DFT results

We ran optB88-vdW on Al2Co3Cu (space group #99) (ε_biax = +1.5% in the (001) plane) and found that its density of states within about 0.2 eV of the Fermi level is 0.782 states/eV per atom, its spin polarisation near the Fermi level is -40.09 %, its largest spin moment on one atom is 1.344 μB, its energy relative to the unstrained cell is 2.102 meV/atom and its mean in-plane stress, positive in tension is 1.964 GPa.